Simulation summary

crystal  space group  case  theory  remark  result
PdCaSi2Ge  I4mm, #107  cell parameters taken from CaPdGa2Ge  hybrid DFT (HSE06)  -  density of states within about 0.2 eV of the Fermi level 0.197 states/eV per atom
CoBa2PO6  Fm-3m, #225  -  DFT (PBEsol)  -  density of states within about 0.2 eV of the Fermi level 0.420 states/eV per atom; spin polarisation near the Fermi level -99.96 %; largest spin moment on one atom 2.768 μB
Cr3Nb3Ge2  R32, #155  -  DFT (LDA)  -  density of states within about 0.2 eV of the Fermi level 0.541 states/eV per atom
SnAs2Se2Te2  I-4m2, #119  cell parameters taken from SnSb2Se2Te2  DFT (PBEsol)  doubtful  density of states within about 0.2 eV of the Fermi level 0.449 states/eV per atom
W2N3  P63/mmc  at 6 GPa  vdW-DF3-opt1  -  density of states within about 0.2 eV of the Fermi level 0.392 states/eV per atom
GaMnPd2  Fm-3m, #225  -  DFT (PBEsol)  -  density of states within about 0.2 eV of the Fermi level 0.483 states/eV per atom; mean Fermi velocity 6.368 10⁵ m/s; spin polarisation near the Fermi level -19.94 %; largest spin moment on one atom 3.728 μB
TaAg  P4/nmm  -  HSEsol  -  density of states within about 0.2 eV of the Fermi level 0.674 states/eV per atom; mean Fermi velocity 4.916 10⁵ m/s
MoTi2Ge6  C222, #21  (001) in-plane biaxial strain of -1%  TASK  -  density of states within about 0.2 eV of the Fermi level 0.290 states/eV per atom